Simulation summary

Q: What does r2SCAN meta-GGA give for monoclinic AsRh2Sr2 [C2/c, monoclinic]?
A: The Sr 4d contribution to N(E_F) in states per eV per Sr atom is 0.096, the Rh 4d contribution to N(E_F) in states per eV per Rh atom is 0.11, the As 4s contribution to N(E_F) in states per eV per As atom is 0.014 and the As 4p contribution to N(E_F) in states per eV per As atom is 0.13.

Q: What does r2SCAN meta-GGA give for trigonal titanium(III) sulfide (Ti2S3) [P-31c, trigonal]?
A: The cell volume per atom is 17.7 Å³ per atom.

Task: estimate the r2SCAN meta-GGA result for Zr2MnNi9 [P4/mmm].
Answer: density of electronic states at ε_F 0.40 per eV per atom

Task: estimate the r2SCAN meta-GGA result for Ta2AlB6 [P6/mmm].
Answer: C11 561 GPa, C12 161 GPa, C13 170 GPa, C33 383 GPa and C44 162 GPa

Task: estimate the r2SCAN meta-GGA result for TlAg2SrF8 [P2/m].
Answer: DOS at E_F with SOC 0.31 per eV per atom

Q: What does r²SCAN shifted to the HSE06 gap give for orthorhombic AuCuS [Cmcm, orthorhombic]?
A: The real part of the refractive index for E ∥ a at 589 nm is 2.98, the refractive index along the b axis at 589 nm is 3.91 and the refractive index for 589 nm light polarised parallel to the c-axis is 3.58.

Task: estimate the r2SCAN meta-GGA result for orthorhombic H8Sr2Th [Immm, orthorhombic].
Answer: calculated smallest direct gap 2.87 eV and calculated band gap with SOC 2.10 eV

Task: estimate the r²SCAN+rVV10 result for orthorhombic PtSbTe [Pmn21, orthorhombic].
Answer: optical dielectric constant (real part, 633 nm) 10 and imaginary part of the dielectric function at 633 nm 17